Calculated properties

According to PBEsol on HSE06 geometries, Os on Zr's site in monoclinic ZrO2 in P21/c (charge -3, spin 1/2, about C1 symmetry, nucleus: Zr with 7 O at 2.10 to 2.25 Å, 2.9 Å from the atom with the most spin) (remark: not checked against measurements; this charge is never the stable one) has an e²qQ/h (⁹¹Zr) of -29.0 MHz.